| crystal | space group | case | functional | remark | result |
|---|---|---|---|---|---|
| orthorhombic hafnium dioxide | Pca21, orthorhombic | F-vacancy pair (F_{O}–V_{Hf}), energetically preferred configuration in each charge state | DD-r²SCAN | its two charges lie on unlike sites or axes; not checked against measurements | transition level above valence band (-1/-3) 2.04 eV; pressure coefficient of the transition level's height above the valence band (-1/-3) 9 meV/GPa; pressure coefficient of the transition level's depth below the conduction band (-1/-3) 3 meV/GPa |
| zinc-blende SiGe | - | Si vacancy, ordered alloy, total magnetic moment 1 μB for q = +1 and 0 μB for q = 0 | HSE06 | the spin is unsure | transition level above valence band (+1/0) 0.09 eV; transition level below conduction band (+1/0) 1.00 eV |
| S-site Ag in free-standing 2H-WS2 single layer | - | - | dielectric-dependent range-separated hybrid r²SCAN | such values missed their lab check | transition level above valence band (+1/0) 1.23 eV; transition level below conduction band (+1/0) 1.70 eV; transition level relative to the vacuum level (+1/0) -5.20 eV; transition level above valence band (0/-1) 2.32 eV; transition level below conduction band (0/-1) 0.61 eV; transition level relative to the vacuum level (0/-1) -4.12 eV |
| theta-aluminium oxide | - | interstitial H, energetically preferred configuration in each charge state | DD-r²SCAN | not checked against measurements | transition level above valence band (+1/-1) 5.55 eV; pressure coefficient of the transition level's height above the valence band (+1/-1) 9 meV/GPa; pressure coefficient of the transition level's depth below the conduction band (+1/-1) 36 meV/GPa |
| substitutional N on the O site in amorphous In-Zn-O (In:Zn = 1:1) | - | host O site with Zn/In/In/Zn neighbours originally at 1.96/2.09/2.14/2.22 Å | r2SCAN | a learned potential made the glass; not checked against measurements, and a related check on crystals missed; one site in one model; includes a lasting rearrangement of the glass; in a larger cell the conduction band may take its electrons | transition level above valence band (+1/-1) 0.94 eV |
| wurtzite GaN | P63mc | Cu on Ga's site, in its lowest form at each charge | r2SCAN | not checked against measurements | transition level above valence band (0/-1) 0.97 eV; pressure coefficient of the transition level's height above the valence band (0/-1) 6 meV/GPa; pressure coefficient of the transition level's depth below the conduction band (0/-1) 29 meV/GPa |
| S_Sn in free-standing monolayer 1T-SnS2 | - | - | r²SCAN+rVV10 with spin–orbit coupling | such values missed their lab check | transition level above valence band (0/-1) 2.03 eV; transition level below conduction band (0/-1) -0.08 eV; transition level relative to the vacuum level (0/-1) -5.08 eV; transition level above valence band (-1/-2) 2.56 eV; transition level below conduction band (-1/-2) -0.60 eV; transition level relative to the vacuum level (-1/-2) -4.55 eV |
| Cl on Se's site in free-standing monolayer 1T-HfSe2 | - | - | r²SCAN+rVV10 with spin–orbit coupling | a shallow level, mostly set by the cell's size; depends on the cell's size; such values missed their lab check | transition level above valence band (+1/0) 0.59 eV; transition level below conduction band (+1/0) 0.19 eV; transition level relative to the vacuum level (+1/0) -5.12 eV |